Simulation summary

Calculations on LiMnSb in P4/nmm, #129 with r²SCAN linear response yield a Curie-Weiss temperature by linear response of -2517 K.

With r²SCAN linear response, we obtain for VOF in P2_1/c, #14 (transition: Néel) a Curie-Weiss temperature by linear response of -82 K. In the lab, VOF (rutile, P42/mnm) shows a Curie-Weiss temperature of -10 K.